DFT results

- InGeSn₄Te₆ (No. 12): r2SCAN average nearest-neighbor distance around In (CN = 6) 3.138 angstrom, average nearest-neighbor distance around Ge (CN = 6) 3.046 angstrom
- In2O3 (C2/m): r2SCAN average nearest-neighbor distance around In (CN = 6) 2.221 angstrom
- In₅Br₃I₂ (No. 12): r2SCAN average nearest-neighbor distance around In (CN = 6) 3.410 angstrom